Crystal; System; Method; Remark; Result
clean TiN(100); "reaction RuCpEt(CO)2 → Ru(C5H5)(CO)2* + Et* (RuCpEt(CO)2 = dicarbonyl(cyclopentadienyl)(ethyl)ruthenium) at a full inhibitor layer of acetylacetone (enol) (bound by Hacac → C5H7O2* + ½ H2; 3.4 per nm²), 1.78 nm² periodic slab model"; optB88-vdW//r2SCAN+rVV10; "not checked against measurements; from a constrained structure, not a true saddle; its electronic state is in doubt"; activation barrier from the adsorbed state 5.07 eV
amorphous HfO₂ slab terminated by 6.7 F per nm²; reaction Ru(dmbd)(CO)3 → Ru(dmbd)(CO)2* + CO (Ru(dmbd)(CO)3 = tricarbonyl(2,3-dimethylbutadiene)ruthenium), 1.19 nm² periodic slab model; ωB97M-V//r2SCAN+rVV10; "r2SCAN+rVV10 missed its lab check on barriers; one patch of a glass that a learned potential made; the slab has a lower form"; "activation barrier from the adsorbed state 1.22 eV; ΔE_TS (vs. separated reactants) 0.04 eV"
clean Pt(111) surface; "reaction C5H7O2* + H2 → Hacac + H* at a full inhibitor layer of acetylacetone (enol) (bound by Hacac → C5H7O2* + ½ H2; 2.4 per nm²), 1.67 nm² periodic slab model"; RPBE//r2SCAN+rVV10; "r2SCAN+rVV10 missed its lab check on layers' densities and losses; the saddle may be that of another motion"; "activation barrier from the adsorbed state 0.57 eV; ΔE_TS (vs. separated reactants) 0.58 eV; greatest barrier out of a local minimum on the reaction path 0.88 eV"
clean (001) surface of C54-type TiSi₂; "reaction HfCp(OMe)3 → C8H13HfO3* + H* (by C-H scission; HfCp(OMe)3 = (cyclopentadienyl)trimethoxohafnium), 1.57 nm² periodic slab model"; RPBE//r2SCAN+rVV10; "r2SCAN+rVV10 missed its lab check on barriers; other bonds change too; the slab has a lower form"; "activation barrier from the adsorbed state 1.02 eV; ΔE_TS (vs. separated reactants) -0.01 eV"
native cobalt oxide, modelled as wurtzite CoO(0001) with 5.7 bridging OH/nm²; reaction HfCp2Me2 → Hf(C5H5)2Me* + Me* (HfCp2Me2 = bis(cyclopentadienyl)dimethylhafnium), 1.40 nm² periodic slab model; rev-vdW-DF2//r2SCAN+rVV10; "r2SCAN+rVV10 missed its lab check on barriers; a lower path may exist; this method nearly closes the oxide's gap"; "activation barrier from the adsorbed state 0.27 eV; ΔE_TS (vs. separated reactants) -0.36 eV"
α-cristobalite SiO2(101) with 4.9 OCH3 per nm²; reaction OMe* + MoOCl4 → Cl* + MoOCl3(OMe), 1.63 nm² cell; HSE06-D3(BJ)//r2SCAN+rVV10; r2SCAN+rVV10 missed its lab check on barriers; "activation barrier from the adsorbed state 1.40 eV; ΔE_TS (vs. separated reactants) 0.65 eV"
disordered RuO2 layer on Ru(0001), with 3.8 OH per nm² (a model of ruthenium's native oxide); reaction O-H* + HfCpCl3 → O-HfCl3* + CpH (HfCpCl3 = trichloro(cyclopentadienyl)hafnium), 1.57 nm² cell; rev-vdW-DF2//r2SCAN+rVV10; "r2SCAN+rVV10 missed its lab check on barriers; a structure isn't fully relaxed; includes a change of the surface's moments; its electronic state is in doubt; one patch of a glass that a learned potential made"; activation barrier from the adsorbed state 1.04 eV
Cu2O(100) with 5.6 bridging OH per nm² (a model of copper's native oxide), carrying the product of Ru(C6H6)(chd) → C12H13Ru* + H* (by C-H scission, and then H2O leaves to the gas, taking the surface's OH with it); reaction Ru(chd)(C6H5)* + H2 → Ru(C6H5)(H2)* + chd (with the co-reactant's H-H bond parted), 1.43 nm² periodic slab model; rev-vdW-DF2//r2SCAN+rVV10; "not checked against measurements; a higher saddle may lie on the way; a lower path may exist; an unconfirmed saddle; the precursor's own reaction is doubtful; the saddle may be that of another motion"; "activation barrier from the adsorbed state 1.31 eV; ΔE_TS (vs. separated reactants) 1.21 eV"
amorphous Ta2O5 with 4.7 OH per nm², carrying the product of O-H* + Ru(acac)2(CO)2 → O-Ru(acac)(CO)2* + Hacac; reaction Ru(acac)(CO)2* + H2 → RuH(CO)2* + Hacac, 1.27 nm² cell; r2SCAN+rVV10; "not checked against measurements; a lower path may exist; one patch of a glass that a learned potential made; the precursor's own reaction is doubtful; the reference surface relaxed to a lower form; the slab has a lower form"; "activation barrier from the adsorbed state 1.70 eV; ΔE_TS (vs. separated reactants) 1.61 eV"
amorphous MoO3 with 4.1 OH per nm² (a model of molybdenum's native oxide), carrying the product of O-H* + MoO2(acac)2 → O-MoO2(acac)* + Hacac; reaction MoO2(acac)* + H2 → MoHO(OH)(acac)*, 1.46 nm² cell; r2SCAN+rVV10; "not checked against measurements; a structure isn't fully relaxed; one patch of a glass that a learned potential made; the precursor's own reaction is doubtful"; activation barrier from the adsorbed state 1.83 eV
AlN(0001) with its topmost Al atoms 75% NH₂-capped and 25% NH₃-capped, following MoO₂Br₂ chemisorption via N-H* + MoO₂Br₂ → N-MoO₂Br* + HBr; reaction MoO2Br* + H2 → MoHOBr(OH)*, 1.00 nm² periodic slab model; optB88-vdW//r2SCAN+rVV10; "not checked against measurements; the adsorbed and transition states count from slightly different forms of the surface; the polar slab has an unscreened field; the precursor's own reaction is doubtful; the reference surface relaxed to a lower form"; activation barrier from the adsorbed state 1.64 eV
amorphous Al₂O₃ slab terminated by 7.2 F per nm²; reaction Hf(OtBu)4 → Hf(OtBu)3* + OtBu* (Hf(OtBu)4 = tetrakis(tert-butoxo)hafnium), 2.22 nm² periodic slab model; HSE06-D3(BJ)//r2SCAN+rVV10; "r2SCAN+rVV10 missed its lab check on barriers; a higher saddle may lie on the way; an unconfirmed saddle; includes a rearrangement of the surface; one patch of a glass that a learned potential made; the slab has a lower form"; activation barrier from the adsorbed state 0.25 eV
hydroxylated monoclinic ZrO2(-111), with 4.5 bridging OH per nm²; reaction O-H* + Ru(C6H6)(chd) → O-Ru(chd)(C6H6·H)* (Ru(C6H6)(chd) = (benzene)(1,3-cyclohexadiene)ruthenium), 1.33 nm² cell; optB88-vdW//r2SCAN+rVV10; "r2SCAN+rVV10 missed its lab check on barriers; a higher saddle may lie on the way; a lower path may exist"; "activation barrier from the adsorbed state 2.09 eV; ΔE_TS (vs. separated reactants) 1.07 eV"
clean Ru(0001) surface; "reaction C6H5S* + H2O → PhSH + OH* at a full inhibitor layer of benzenethiol (bound by PhSH → C6H5S* + ½ H2; 1.9 per nm²), 1.57 nm² periodic slab model"; r2SCAN+rVV10; this method missed its lab check on layers' densities and losses; "activation barrier from the adsorbed state 1.08 eV; ΔE_TS (vs. separated reactants) 0.69 eV; energy change of reaction from isolated reactants to adsorbed products 0.67 eV; ΔE_rxn (separated reactants → separated products) 3.87 eV; overall energy change from isolated reactants to isolated products (with annealing of the surface) 3.72 eV; product desorption energy 3.20 eV"
amorphous WO3 with 4.1 OH per nm² (a model of tungsten's native oxide); reaction Mo(MeCp)(CO)2(NO) → Mo(CO)2(NO)* + MeCp* (Mo(MeCp)(CO)2(NO) = dicarbonyl(methylcyclopentadienyl)(nitrosyl)molybdenum), 1.46 nm² cell; rev-vdW-DF2//r2SCAN+rVV10; "r2SCAN+rVV10 missed its lab check on barriers; from a constrained structure, not a true saddle; one patch of a glass that a learned potential made"; "activation barrier from the adsorbed state 1.48 eV; ΔE_TS (vs. separated reactants) 0.73 eV"
Si0.5Ge0.5(100)-(2×1), with one H on each dimer atom; reaction Si-H* + Hf(NEtMe)4 → Si-NEtMe* + HfH(NEtMe)3 (Hf(NEtMe)4 = tetrakis(ethylmethylamido)hafnium), 1.22 nm² cell; HSE06-D3(BJ)//r2SCAN+rVV10; "r2SCAN+rVV10 missed its lab check on barriers; a lower path may exist; crowded by its periodic images; one random arrangement of the alloy"; "activation barrier from the adsorbed state 0.92 eV; ΔE_TS (vs. separated reactants) -0.10 eV"
clean NiAl(110); "reaction Ru(dmbd)(CO)3 → C9H9O3Ru* + H* (by C-H scission; Ru(dmbd)(CO)3 = tricarbonyl(2,3-dimethylbutadiene)ruthenium), 0.92 nm² periodic slab model"; rev-vdW-DF2//r2SCAN+rVV10; "r2SCAN+rVV10 missed its lab check on barriers; other bonds change too; the adsorbed molecule has a nearly broken bond"; activation barrier from the adsorbed state 1.04 eV
clean c-TaN(100), distorted; "reaction C2H3O2* → C2H3O* + O* at a full inhibitor layer of acetic acid (bound by AcOH → C2H3O2* + ½ H2; 5.2 per nm²), 1.54 nm² periodic slab model"; rev-vdW-DF2//r2SCAN+rVV10; "r2SCAN+rVV10 missed its lab check on layers' densities and losses; a structure isn't fully relaxed; the ideal slab's distortion is peculiar to this cell"; E_a 2.14 eV
Cu(100), with half a layer of Cl in fourfold hollows (c(2×2)); "reaction Ru(tmm)(CO)3 → C7H5O3Ru* + H* (by C-H scission, on the surface's metal atoms; Ru(tmm)(CO)3 = tricarbonyl(trimethylenemethane)ruthenium), 1.01 nm² cell"; rev-vdW-DF2//r2SCAN+rVV10; "r2SCAN+rVV10 missed its lab check on barriers; a higher saddle may lie on the way"; "activation barrier from the adsorbed state 2.63 eV; ΔE_TS (vs. separated reactants) 2.25 eV"
(NH₂ + H)/Si(100)-(2×1) (1 NH₂ and 1 H per dimer, all NH₂ on the same side of the row); reaction Ru(tmm)(CO)3 → Ru(tmm)(CO)2* + CO (Ru(tmm)(CO)3 = tricarbonyl(trimethylenemethane)ruthenium), 1.18 nm² periodic slab model; optB88-vdW//r2SCAN+rVV10; r2SCAN+rVV10 missed its lab check on barriers; "activation barrier from the adsorbed state 1.62 eV; ΔE_TS (vs. separated reactants) 0.99 eV"
clean W(110) surface; "reaction C6H5S* + H2O → PhSH + OH* at a full inhibitor layer of benzenethiol (bound by PhSH → C6H5S* + ½ H2; 2.0 per nm²), 1.48 nm² periodic slab model"; rev-vdW-DF2//r2SCAN+rVV10; r2SCAN+rVV10 missed its lab check on layers' densities and losses; "activation barrier from the adsorbed state 0.96 eV; ΔE_TS (vs. separated reactants) 0.69 eV; energy change of reaction from isolated reactants to adsorbed products 0.49 eV; ΔE_rxn (separated reactants → separated products) 3.30 eV; overall energy change from isolated reactants to isolated products (with annealing of the surface) 3.10 eV; product desorption energy 2.81 eV"
bare NiSi(010), in the setting Pnma, whose b is the shortest axis; reaction Hf(NEtMe)4 → HfC9H24N3* + C3H8N* (Hf(NEtMe)4 = tetrakis(ethylmethylamido)hafnium), 2.26 nm² cell; RPBE//r2SCAN+rVV10; "r2SCAN+rVV10 missed its lab check on barriers; the slab has a lower form"; "activation barrier from the adsorbed state -0.05 eV; ΔE_TS (vs. separated reactants) 0.89 eV"
bare Mo(110); "reaction MoO2Cl2 → MoO2Cl* + Cl* at a full inhibitor layer of pyridine (bound by pyridine → C5H4N* + ½ H2; 4.6 per nm²), 1.54 nm² cell"; r2SCAN+rVV10; "not checked against measurements; the adsorbed precursor is ionized, so this holds only at about one per cell"; activation barrier from the adsorbed state 0.84 eV